DFT results

GeSiC2 (P-4m2), at 4 GPa
functional: GW (G0W0@r²SCAN)
calculated band gap: 2.40 eV

NaYRuH6 (F-43m)
functional: DFT-PBEsol
lowest zone-centre optic mode frequency (negative when imaginary): 174.4 1/cm
average high-frequency dielectric constant: 5.539
orientationally averaged refractive index in the long-wavelength limit: 2.353
extraordinary minus ordinary refractive index: 0.000